Crystal; Symmetry; System; Method; V/N [Å³ per atom]
lithium bismuth niobium oxide (Li₂BiNbO₆); R-3, rhombohedral; -0.5% biaxial strain parallel to (0001); DFT-PBE; 11.5